Calculated properties

* Ga2TeS (space group Ima2): DFT (PBE) unit-cell edge length a 6.343 Å, lattice parameter b 7.594 Å, unit-cell parameter c 8.784 Å, crystal density 4.696 g/cc, ⟨d<sub>NN</sub>⟩ 2.615 Å
* InGa<sub>3</sub>Te<sub>4</sub> (space group #156), -1% biaxial strain in the (0001) plane: PBE+D3(BJ) unit-cell edge length a 4.083 Å, unit-cell parameter c 17.00 Å, crystal density 5.645 g/cc, ⟨d<sub>NN</sub>⟩ 2.620 Å, shortest Ga nearest-neighbour distance 2.448 Å, maximum first-shell bond length around gallium 2.686 Å